Computed values

Within HSE06, C on Si's site next to vanadium (V, which isn't a vacancy) on Si's site in 4H-SiC in P63mc (in its lowest form at each charge) (remark: not checked against measurements) is found to have a relaxation volume (charge -1, Fermi level at the valence band top) of -4.2 Å³, a relaxation volume (charge -1, Fermi level at the conduction band bottom) of -4.5 Å³, a slope of the formation energy with tensile biaxial strain in the (001) plane (charge -1, Fermi level at the valence band top) of 101 meV/%, a slope of the formation energy with tensile strain under uniaxial stress along [100] (charge -1, Fermi level at the valence band top, minimum over orientations) of 13 meV/% and a slope of the formation energy with tensile strain under uniaxial stress along [100] (charge -1, Fermi level at the valence band top, maximum over orientations) of 57 meV/%.
The Mg-P pair (Mg_Si–P_Si) in β-Si3N4 (lowest-energy structure taken separately for each charge) was studied in r²SCAN (remark: not checked against measurements), where its relaxation volume (charge 0) equals 6.4 Å³.
Within HSE06, a S antisite on the Zn site (S_Zn) in zinc-blende ZnS in No. 216 (lowest-energy structure taken separately for each charge) (remark: not checked against measurements) is found to have a relaxation volume (charge +1, Fermi level at the valence band top) of 16.3 Å³, a relaxation volume (charge +1, Fermi level at the conduction band bottom) of 26.4 Å³, a slope of the formation energy with tensile biaxial strain in the (001) plane (charge +1, Fermi level at the valence band top, minimum over orientations) of -86 meV/%, a slope of the formation energy with tensile biaxial strain in the (001) plane (charge +1, Fermi level at the valence band top, maximum over orientations) of -17 meV/%, a slope of the formation energy with tensile strain under uniaxial stress along [110] (charge +1, Fermi level at the valence band top, minimum over orientations) of -50 meV/% and a slope of the formation energy with tensile strain under uniaxial stress along [110] (charge +1, Fermi level at the valence band top, maximum over orientations) of 33 meV/%.
Within r²SCAN (VASP), Al on Ag's site at the coherent twin boundary on (111) in Ag in Fm-3m is found to have a relaxation volume (far from the fault) of -7.8 Å³.
The La-Mg pair (La_Hf–Mg_Hf) in polar orthorhombic HfO2 in No. 29 (lowest-energy structure taken separately for each charge) was studied in r²SCAN (remark: not checked against measurements), where its relaxation volume (charge 0) equals 12.9 Å³.
The Pt-Te pair (Pt_Si–Te_Si) in diamond cubic Si (lowest-energy structure taken separately for each charge) was studied in HSE06 (remark: the spin is unsure), where its relaxation volume (charge 0) equals 10.8 Å³, its slope of the formation energy with tensile biaxial strain in the (001) plane (charge 0, minimum over orientations) equals -178 meV/%, its slope of the formation energy with tensile biaxial strain in the (001) plane (charge 0, maximum over orientations) equals -36 meV/%, its slope of the formation energy with tensile strain under uniaxial stress along [110] (charge 0, minimum over orientations) equals -110 meV/% and its slope of the formation energy with tensile strain under uniaxial stress along [110] (charge 0, maximum over orientations) equals 37 meV/%.
Within r²SCAN, interstitial Mn (Mn_i) in rhombohedral AlLaO3 in No. 167 (minimum-energy geometry along the jump path) (remark: rough, as the host's stress is far from linear; a rival form or path lies close; not checked against measurements) is found to have a relaxation volume (charge +2, Fermi level at the valence band top) of 18.2 Å³ and a relaxation volume (charge +2, Fermi level at the conduction band bottom) of 16.3 Å³.
Interstitial Fe in monoclinic ZrO2 in P21/c (in the lowest form on its migration path) was studied in r²SCAN (remark: a rival form or path lies close; not checked against measurements), where its relaxation volume (charge +3, Fermi level at the valence band top) equals 6.7 Å³ and its relaxation volume (charge +3, Fermi level at the conduction band bottom) equals 7.1 Å³.